Computed values

Task: estimate the rev-vdW-DF2 result for CCHCHC(C)CHC adsorbed on Rh(111).
Answer: shortest C-Rh distance (adsorbate C, surface Rh) 1.95 Å and d_max(C-C) within the adsorbate 1.47 Å